Computed values

Within HSE06, an iron-for-zirconium substitution (Fe$_\text{Zr}$) in monoclinic ZrO$_{2}$ [P2$_{1}$/c] (charge -1, spin 5/2, about C1 symmetry, nucleus: O with 1 Fe at 1.96 Å and 2 Zr at 2.03 to 2.14 Å, 1.96 Å from the atom with the most spin) is found to have an atomic p spin population ρ$_{p}$ (PAW sphere) of 0.112 electrons.

The silicon self-interstitial (Si$_\text{i}$) in α-quartz SiO$_{2}$ [P3$_{2}$21] (charge +3, spin 1/2, about C1 symmetry, nucleus: O with 2 Si at 1.60 to 1.62 Å, 3.28 Å from the atom with the most spin) was studied in HSE06 (remark: this charge is never the stable one), where its atomic p spin population ρ$_{p}$ (PAW sphere) equals 0.008 electrons.

An arsenic-for-oxygen substitution (As$_\text{O}$) in O1 Zn1 (charge 0, spin 1/2, about Cs symmetry, nucleus: O with 4 Zn at 1.97 to 1.98 Å, 3.21 Å from the atom with the most spin) was studied in HSE06, where its atomic p spin population ρ$_{p}$ (PAW sphere) equals 0.048 electrons.

Within HSE06, Si on Hf's site next to interstitial O in monoclinic HfO2 [P21/c] (charge -1, spin 1/2, about C1 symmetry, nucleus: O with 3 Hf at 2.09 to 2.15 Å, 4.45 Å from the atom with the most spin) (remark: this charge is never the stable one) is found to have an atomic p spin population ρ$_{p}$ (PAW sphere) of 0.012 electrons.